PBEsol+DMFT predicts that Fe₆GaGe (P6̄m2) (-1% biaxial strain in the (0001) plane) has a largest long-lived d-shell local moment in the paramagnetic state of 1.579 μB, a largest instantaneous d-shell moment m_inst of 2.240 μB and a quasi-particle mass in units of the bare band mass of 4.036.